Calculated properties

## CuAgAl$_2$O$_4$ (#82)
vdW-DF2 results
E$_f$: -2.28 eV atom⁻¹

## TiRuIrGa (#216)
PET-OMAD-S (machine-learned potential) results
E$_f$: -0.80 eV atom⁻¹

## Rh$_2$ZnIn (#123)
PET-MAD-S 1.6 (machine-learned potential) results
E$_f$: -0.51 eV atom⁻¹

## LaNiCuSi (#186)
WC results
remark: doubtful: it includes the strain energy of another functional's geometry
E$_f$: -0.53 eV atom⁻¹

## Al$_8$As$_3$N$_5$ (#119)
PET-OMat-S (machine-learned potential) results
E$_f$: -0.68 eV atom⁻¹

## CuAlSnSe$_4$ (#82)
DFT-HSE06 results
E$_f$: -0.63 eV atom⁻¹

## TiRhCu$_2$Al$_8$ (#89)
optB88-vdW results
E$_f$: -0.27 eV atom⁻¹

## TiWCoCu (#47)
optB88-vdW results
E$_f$: 0.02 eV atom⁻¹

## Zr$_3$Nb$_5$Pd$_2$ (#38)
DFT-PBEsol results
E$_f$: -0.12 eV atom⁻¹

## LiCdBi (F-43m)
DFT-r2SCAN results
E$_f$: -0.34 eV atom⁻¹

## In$_2$GaAl$_2$Sb$_5$ (#44)
optB86b-vdW results
remark: doubtful: it includes the strain energy of another functional's geometry
E$_f$: -0.10 eV atom⁻¹

## Y$_4$SeS$_5$ (#8)
DFT-PBEsol results
E$_f$: -2.10 eV atom⁻¹

## TiMo$_3$S$_5$Se$_3$ (#156)
optPBE-vdW results
E$_f$: -0.80 eV atom⁻¹

## Zr$_2$OS (#194)
DFT (LDA) results
E$_f$: -2.28 eV atom⁻¹

## CeAgO (#129)
DFT-r2SCAN results
E$_f$: -2.07 eV atom⁻¹

## In3Al4P4Sb3 (R3m)
rMS-RPBEl results
remark: doubtful: it includes the strain energy of another functional's geometry
E$_f$: -0.23 eV atom⁻¹